Computed values

r2SCAN+rVV10 shifted to the HSE06 gap run on CsSmCdTe3 (Cmcm) finished: refractive index extrapolated to infinite wavelength = 2.54, high-frequency dielectric constant = 6.47, n(589 nm) = 2.85, birefringence Δn at long wavelengths = 0.156, birefringence (λ = 589 nm) = 0.295, absorption threshold for vertical transitions at α = 1 μm⁻¹ = 2.31 eV
r2SCAN run on Li2LaCeS4 (P2/m) finished: electron effective mass perpendicular to the bc plane = 0.74 m₀, effective electron mass in the b direction = 0.97 m₀, electron mass parallel to the c-axis = 1.0 m₀